Computed values

We ran r²SCAN on a Zn atom (neighbours O at 1.87, 1.87 and 2.04 Å; nearest metal Ga at 3.18 Å; 2.24 Å from the defect) at an O vacancy (charge +2; the missing O was bonded to 1 Ga and 3 Zn; nearest metals Zn at 2.2 Å, Zn at 2.4 Å, Ga at 2.7 Å, Zn at 2.9 Å and In at 3.5 Å) in amorphous oxide with a metal composition of In:Ga:Zn = 1:2:1 (remark: not checked against measurements; a learned potential made the glass; without the cell's charged background, about 0.2 eV higher per unit of positive charge; with the core hole its sign may differ) and found that its initial-state Zn 1s binding-energy shift (relative to its element's mean in the defect-free film) is 1.07 eV and its initial-state Zn 1s binding-energy shift (relative to the same atom without the defect) is 1.09 eV.